| Crystal | Symmetry | Case | observed | Functional | Computed bandgap [eV] |
|---|---|---|---|---|---|
| C12H28NiP2Se4 | P2_1/c, No. 14 | P = 3 GPa | - | DD-RSH-CAM | 5.34 |
| Ni6In2SnSb | P-6m2, No. 187 | - | - | HSE | 0.00 |
| Ga3AlN3P | Pm, No. 6 | - | - | WC | 0.00 |
| PdB | Cmcm, No. 63 | - | - | HSE | 0.00 |
| Pd3ZnO6 | Cmmm, No. 65 | - | - | PBEsol+DMFT | 0.81 |
| SrLaZn2Si2 | P-3m1 | +2.25% biaxial strain in the (0001) plane | - | r²SCAN | 0.00 |
| CaIn2O4 | I4/mmm | - | CaIn2O4 (Pnma): band gap = 3.2 eV (powder, approximate, RuO2-loaded photocatalyst) | r²SCAN+D3(BJ) | 1.05 |
| Cu3SbSe4 | Fmm2 | - | Cu3SbSe4 (I-42m): band gap = 0.31 eV (300 K, reported gaps scatter widely, probably defects, absorption) | HSE | 0.00 |
| Ag3Te6BrCl2 | P1, No. 1 | - | - | HSE03 | 0.00 |
| Mg2ZrTiO6 | R3 | +2.4% biaxial strain in the (11-20) plane, other dimensions held | - | HSE | 5.00 |
| NaLiZrF6 | P312 | - | - | GGA-PBEsol | 6.95 |
| zinc monoxide | P3m1, No. 156 | -2.4% [11-20] uniaxial strain | unstrained ZnO (P63mc): band gap = 3.2 eV (bulk) | DD-RSH-CAM | 3.24 |
| Co3Ni3Pt2 | Pmmm, No. 47 | - | - | r²SCAN | 0.00 |
| hafnium zirconate | Cmmm, No. 65 | - | - | LDA | 3.57 |
| TlNiScF6 | P312, No. 149 | - | - | DD-RSH-CAM | 8.63 |
| La4GeP2Se | Cmmm, No. 65 | - | - | HSE | 0.00 |